Calculated properties

Calculations on the (010) surface of Ni2AuAg in C2/m (5.5 Å film) with DFT (PBE) yield a surface energy of 1.21 J/m².